Formula  Symmetry  Case  Theory  Result
monoclinic TaNbO5  Pm  biaxially strained by -2% in the (001) plane  PET-MAD-S 1.6 (machine-learned potential)  energy difference ΔE with respect to the unstrained lattice 12.75 meV/atom; half-trace of the in-plane stress tensor (compression negative) -6.958 GPa
monoclinic MgZnO2  Cm  uniaxial [001] strain of +4.5%, laterally clamped  SevenNet-0 (machine-learned potential)  energy difference ΔE with respect to the unstrained lattice 13.46 meV/atom; uniaxial stress σ (positive in tension) 7.637 GPa
SrAuBi  P63/mmc  +1% biaxial strain in the (10-10) plane, other dimensions held  PBE  energy difference ΔE with respect to the unstrained lattice 1.517 meV/atom; half-trace of the in-plane stress tensor (compression negative) 0.864 GPa
monoclinic In4Ga3AlN8  Pm  biaxially strained by -1% in the (001) plane  PET-OMAD-S (machine-learned potential)  energy difference ΔE with respect to the unstrained lattice 2.058 meV/atom; half-trace of the in-plane stress tensor (compression negative) -2.497 GPa
tetragonal HfO2  -  biaxially strained by +2% in the (001) plane  rSCAN  energy difference ΔE with respect to the unstrained lattice 16.14 meV/atom; half-trace of the in-plane stress tensor (compression negative) 11.94 GPa
orthorhombic GaNbO4  Pmc21  +1.5% [100]/[010] shear strain  SevenNet-0 (machine-learned potential)  energy difference ΔE with respect to the unstrained lattice 0.448 meV/atom; σ_shear 0.556 GPa
alpha-LiAlO2  -  +2.4% equibiaxial strain in (0001), other strain components zero  PBEsol+D3  energy difference ΔE with respect to the unstrained lattice 13.66 meV/atom; half-trace of the in-plane stress tensor (compression negative) 10.91 GPa
orthorhombic HfZr2N3  Cmcm  biaxially strained by -2% in the (001) plane  PET-OMAD-S (machine-learned potential)  energy difference ΔE with respect to the unstrained lattice 19.48 meV/atom; half-trace of the in-plane stress tensor (compression negative) -13.98 GPa
rhombohedral Li2ZrWO6  R3  biaxially strained by -1% in the (0001) plane  MACE-MPA-0 (machine-learned potential)  energy difference ΔE with respect to the unstrained lattice 1.520 meV/atom; half-trace of the in-plane stress tensor (compression negative) -2.163 GPa
trigonal InGa2N3  P3m1  biaxially strained by +3% in the (0001) plane  GFN1-xTB (tight binding)  energy difference ΔE with respect to the unstrained lattice 13.07 meV/atom; half-trace of the in-plane stress tensor (compression negative) 4.723 GPa
M′-NdTaO4  -  +2% equibiaxial strain in (010), other strain components zero  PET-OMat-S (machine-learned potential)  energy difference ΔE with respect to the unstrained lattice 12.48 meV/atom; half-trace of the in-plane stress tensor (compression negative) 7.055 GPa
tetragonal ZrTiO4  I-4m2  biaxially strained by +2% in the (001) plane  PET-OMat-S+D3(BJ) (machine-learned potential)  energy difference ΔE with respect to the unstrained lattice 8.659 meV/atom; half-trace of the in-plane stress tensor (compression negative) 5.372 GPa
SiO2  Fd-3m  +1.2% uniaxial strain along [111]  non-SCC DFTB (tight binding)  energy difference ΔE with respect to the unstrained lattice 1.545 meV/atom; uniaxial stress σ (positive in tension) 2.552 GPa
w-BN  P63mc  +2% biaxial strain in the (0001) plane  LDA  energy difference ΔE with respect to the unstrained lattice 15.42 meV/atom; half-trace of the in-plane stress tensor (compression negative) 20.56 GPa
2H-PbI2  P-3m1  +3% biaxial strain in the (0001) plane  r2SCAN+rVV10  energy difference ΔE with respect to the unstrained lattice 6.311 meV/atom; half-trace of the in-plane stress tensor (compression negative) 0.773 GPa
Hf2Si2SO7  Cm  +5.4% shear strain between [100] and [010]  PBE  energy difference ΔE with respect to the unstrained lattice 5.454 meV/atom; σ_shear 2.554 GPa